Simulation summary

1. gaseous YCp2Ph: PBE0-D3(BJ) shortest Y-C bond in the coordination sphere of the central atom 2.326 Å, longest Y-C bond length, centre to ligand 2.634 Å, IAO atomic charge at the Y center 1.21 e, QTAIM atomic charge q(Y) at the central atom 1.95 e
2. gaseous YEtCl2⁻, doublet, rearranged, anion of: dichloro(ethyl)yttrium: ωB97X-D3(BJ) minimum internuclear distance r_min(Y–C) 2.357 Å, minimum internuclear distance r_min(Y–Cl) 2.519 Å
3. gaseous Y(MeCp)3⁺, doublet, cation of: tris(methylcyclopentadienyl)yttrium: ωB97X-D3(BJ) shortest central atom–ligand distance d(Y–C) 2.586 Å, longest Y(center)–C(ligand) distance 2.824 Å, smallest MeCp-Y-MeCp angle 117 degrees, largest MeCp-Y-MeCp angle 126 degrees
4. gaseous YCp2⁺, singlet, cation of: bis(cyclopentadienyl)yttrium: ωB97X-D3(BJ) shortest central atom–ligand distance d(Y–C) 2.539 Å, longest Y(center)–C(ligand) distance 2.560 Å, Cp(centroid)–Y–Cp(centroid) angle 139 deg